Calculated properties

compound, space group, case, method, result, expt.
FeAlTiO₅, #36, -, r2SCAN+U, highest magnetic moment on any atom 3.88 μB; net magnetization 0.00 T; FM stabilisation energy against the most favourable competing order -95 meV per magnetic atom, -
RbVWCl₆, #156, -, r2SCAN+U, V/N 30.0 Å³ per atom, -
Cs₂TlBiF₆, #225, -, "an optimally tuned hybrid (PBE-based, with a spin-orbit correction)", min. direct gap minus E_g (optimally tuned hybrid DFT) 0.00 eV, -
orthorhombic barium metasilicate, -, -, r2SCAN, crystal density 4.41 g/cc; energy above the lowest-energy combination of other phases 15 meV/atom; cohesive energy per atom 6.27 eV per atom, density 4.4 g/cm³ (given as specific gravity)
PdAu₂Bi₃, #186, -, r2SCAN, E_form -0.06 eV per atom, -
Na7Cu2Cl11, P-1, -, r2SCAN, highest magnetic moment on any atom 0.57 μB; net magnetization 0.00 T; FM stabilisation energy against the most favourable competing order -4 meV per magnetic atom, -
HoFeBS, #129, spin polarization neglected, PBE, crystal density 7.39 g/cc; electronic density of states at the Fermi level N(E_F) 0.42 per eV per atom, -
CrBO₃ (chromium(III) borate), #12, -, PBE, highest magnetic moment on any atom 2.47 μB; net magnetization 0.00 T; FM stabilisation energy against the most favourable competing order -221 meV per magnetic atom, -
K2InBi, I41cd, -, HSE06, theoretical minimum direct band gap 0.78 eV; theoretical fundamental gap including spin–orbit effects 0.66 eV, -
Ti₂Te₂S, #166, -, r2SCAN+rVV10, V/N 22.1 Å³ per atom, -
NiCrF₆, #148, -, r2SCAN, highest magnetic moment on any atom 1.79 μB; net magnetization 0.00 T; FM stabilisation energy against the most favourable competing order -44 meV per magnetic atom, -
Na₄Zr₅S₁₁, #10, -, PBEsol, V/N 21.9 Å³ per atom, -